First-principles data

NiRuGe2 (space group P21/m) by PET-OMat-S (machine-learned potential) => lowest zone-centre optic mode frequency (negative when imaginary) 93.39 cm-1
C2H6Cd (space group P21/c) by HSE06+D3(BJ) => lowest zone-centre optic mode frequency (negative when imaginary) 21.31 cm-1
Fe1 In1 Rh2 (space group #123) by DFT-PBEsol => lowest zone-centre optic mode frequency (negative when imaginary) 135.2 cm-1
Cu2 In1 S4 Sc1 (space group #17) by MACE-MPA-0 (machine-learned potential) => lowest zone-centre optic mode frequency (negative when imaginary) 38.61 cm-1
ordered CdS₀.₂₅Se₀.₅Te₀.₂₅ (space group #121) by PET-MAD-S 1.6 (machine-learned potential) => lowest zone-centre optic mode frequency (negative when imaginary) 39.38 cm-1
ordered Ge₀.₅Si₀.₅O₂ (space group #109), (001) in-plane biaxial strain of -1.5% by DFT-PBEsol => lowest zone-centre optic mode frequency (negative when imaginary) 176.8 cm-1, ε_∞ (isotropic average) 3.890, directionally averaged long-wavelength refractive index 1.972, Δn (n_e − n_o) 0.080
β-tetrathiafulvalene (C₆H₄S₄) by r²SCAN+D3(BJ) => lowest zone-centre optic mode frequency (negative when imaginary) 22.47 cm-1
Au1 Pd5 (space group #123) by HSE03 => lowest zone-centre optic mode frequency (negative when imaginary) 59.89 cm-1
Cd3 Hg3 Se5 Te1 (space group #156) by MACE-MPA-0 (machine-learned potential) => lowest zone-centre optic mode frequency (negative when imaginary) 16.68 cm-1
ordered Mg₀.₂Hg₀.₈Se₀.₄Te₀.₆ (space group #119) by SG4 => lowest zone-centre optic mode frequency (negative when imaginary) 17.55 cm-1
Bi2 Fe1 O6 Ti1 (space group #146) by DFT (r2SCAN) => lowest zone-centre optic mode frequency (negative when imaginary) 19.97 cm-1
Au2 Cu4 Pt1 (space group #65) by MACE-MPA-0 (machine-learned potential) => lowest zone-centre optic mode frequency (negative when imaginary) 15.00 cm-1
AgScF4 (space group P4/mmm) by PET-MAD-S 1.6+D3(BJ) (machine-learned potential) => lowest zone-centre optic mode frequency (negative when imaginary) 115.3 cm-1
Ag8 Ni1 (space group #139) by MACE-MPA-0 (machine-learned potential) => lowest zone-centre optic mode frequency (negative when imaginary) 75.24 cm-1
Ga1 K1 S2 (space group #5) by PET-MAD-S 1.6 (machine-learned potential) => lowest zone-centre optic mode frequency (negative when imaginary) 40.21 cm-1
Cu2ZnGaTe4 (space group I-4) by DFT-PBEsol => lowest zone-centre optic mode frequency (negative when imaginary) 58.78 cm-1
Ga1 I1 O6 Pb1 (space group #149) by DFT-PBEsol => lowest zone-centre optic mode frequency (negative when imaginary) 81.73 cm-1, ε_∞ (isotropic average) 4.683, directionally averaged long-wavelength refractive index 2.164
Al1 Pt1 Ru1 Ti1 (space group #119) by hybrid DFT (HSE06) => lowest zone-centre optic mode frequency (negative when imaginary) 136.6 cm-1
Cr1 Si2 (space group #70) by SevenNet-0 (machine-learned potential) => lowest zone-centre optic mode frequency (negative when imaginary) 114.8 cm-1
ScPtCuAl (space group F-43m) by DFT-PBEsol => lowest zone-centre optic mode frequency (negative when imaginary) 87.62 cm-1
Ni7Ag2 (space group P-62m) by DFT (r2SCAN) => lowest zone-centre optic mode frequency (negative when imaginary) 35.19 cm-1
Ti2MnNi2CoAl2 (space group P-4m2) by PET-OMat-S (machine-learned potential) => lowest zone-centre optic mode frequency (negative when imaginary) 150.3 cm-1
Mo1 Pd7 Pt1 (space group #44) by EAM (force field) => lowest zone-centre optic mode frequency (negative when imaginary) 95.82 cm-1
B1 Na1 Se2 (space group #122) by DFT-PBEsol => lowest zone-centre optic mode frequency (negative when imaginary) 68.49 cm-1, ε_∞ (isotropic average) 6.184, directionally averaged long-wavelength refractive index 2.487, Δn (n_e − n_o) -0.053